r2SCAN gives Sr6In5Ga (Cmmm) a plasma energy of 5.19 eV, a Fermi-surface rms average of v_F of 8.10 ×10⁵ m/s, a product of electrical resistivity ρ and carrier mean free path λ of 15.4 ×10⁻¹⁶ Ω m², an ω_p,min of 4.85 eV, a highest plasma frequency ω_p in any direction of 5.36 eV and a figure of merit ρλ along the optimal transport axis of 14.4 ×10⁻¹⁶ Ω m².
r2SCAN predicts that monoclinic AuBa8Sn2 (C2/m, monoclinic) has a volume per atom of 45.0 Å³/atom.
r2SCAN gives hexagonal PdRh5Sn3 (P63/mcm, hexagonal) a main component V_zz of the EFG tensor at Pd of -1.59 ×10²¹ V/m², a quadrupole asymmetry parameter for palladium of 0.00, a magnitude of the Pd quadrupole coupling constant of 25.4 MHz, a position of the highest-frequency peak in the palladium NQR spectrum of 7.61 MHz, a main component V_zz of the EFG tensor at Sn of 12.1 ×10²¹ V/m² and a quadrupole asymmetry parameter for tin of 0.18.
r2SCAN+U predicts that monoclinic BaF9Fe2Na (P21/c, monoclinic) has a largest magnetic moment from the spin density integrated over an atomic sphere of 4.03 Bohr magnetons, an average spin splitting in the highest 1 eV of occupied states of 0.002 eV, an average spin splitting in the lowest 1 eV of unoccupied states of 0.00 eV and an energy of the lowest competing magnetic order relative to the lowest altermagnetic order of 0.1 meV per magnetic atom.